[HSE06] monoclinic hafnium oxide (P21/c), W–Ca complex (W_Hf–Ca_Hf), charge -1, spin 1/2, about C1 symmetry, nucleus: Hf with 7 O at 2.03 to 2.33 Å, 3.4 Å from the atom with the most spin (remark: hardly checked against measurements for such a metal; the isotropic part lacks core polarization): isotropic component of the ¹⁷⁷Hf hyperfine tensor = 6.62 MHz, dipolar ¹⁷⁷Hf hyperfine coupling constant T (A∥ = a_iso + 2T) = 0.77 MHz